Simulation summary

r²SCAN predicts that AlBP2 in P-3m1 (at 2 GPa) has a theoretical band gap of 0.00 eV.